rev-vdW-DF2 gives atomic Ni adsorbed on Al/Ni-terminated NiAl(110) precovered with 5.3 Al(CH3) per nm² (supercell area of 0.94 nm²) a shortest bond from adsorbate Ni to surface Al of 2.31 Å and a shortest bond from adsorbate Ni to surface Ni of 2.62 Å.